{"compound": "W(CO)6 adsorbed on hydroxylated m-HfO2(001), 7.6 bridging OH nm⁻²", "system": "molecularly adsorbed at 0.95 per nm²", "method": "r2SCAN+rVV10", "remark": "not checked against measurements", "energy of adsorption, negative when adsorption is favorable [eV]": -0.76}
{"compound": "rock salt magnesium oxide", "system": "Na at the Mg position (Na_Mg), N↑ − N↓ equivalent to 1 μB at q = 0 and 0 μB at q = -1", "method": "DD-r2SCAN", "remark": "such values missed their lab check", "vertical optical emission energy, conduction band to defect, charge 0 before capture [eV]": 5.80, "E_opt (vertical), hole photoionization to the valence band from charge 0 [eV]": 2.82}